First-principles data

At the PET-OMAD-S+D3(BJ) (machine-learned potential) level, ordered MgS<sub>0.5</sub>Se<sub>0.5</sub> (space group F-43m) shows an energy relative to the P-4m2 order of 2.078 meV/atom.
At the GGA-PBEsol level, GaAlSb2 (space group R3m) shows an energy relative to the P-4m2 order of -0.819 meV/atom.
According to r²SCAN, ordered GaP<sub>0.5</sub>As<sub>0.5</sub> (space group F-43m) (remark: doubtful: it includes the strain energy of another functional's geometry) has an energy relative to the P-4m2 order of 1.407 meV/atom.
According to GFN1-xTB (tight binding), ordered Sn<sub>0.125</sub>Si<sub>0.375</sub>Ge<sub>0.5</sub> (space group I-42m) has an energy relative to the P-4m2 order of -20.24 meV/atom.
According to SevenNet-0 (machine-learned potential), CuPt-ordered In<sub>0.5</sub>Ga<sub>0.5</sub>Sb (space group R3m) has an energy relative to the P-4m2 order of 3.500 meV/atom.
At the GGA-PBEsol level, ordered Hf<sub>0.25</sub>Zr<sub>0.75</sub>O<sub>2</sub> (space group I-42m) shows an energy relative to the P-4m2 order of -0.140 meV/atom.
According to LDA, CuPt-ordered Al<sub>0.5</sub>Ga<sub>0.5</sub>As (space group R3m) (remark: doubtful: it includes the strain energy of another functional's geometry) has an energy relative to the P-4m2 order of -1.235 meV/atom.